compound & system & functional & remark & shortest bond length N-Al [Å] & longest bond length N-Al [Å] & bond length N-Si (to the adsorbate) [Å] \\
\hline
clean AlN(10-10) & surface N atom (bonded to 3 Al, and to Si of the adsorbate; 0.1 Å above the adsorbate-free surface's top heavy atom) beside reacted SiH2Cl2 (split into ClH2Si (on Al and N) and Cl (on Al)), coverage 1.08 per nm² & r2SCAN+rVV10 & other products may be lower & 1.95 & 1.96 & 1.73 \\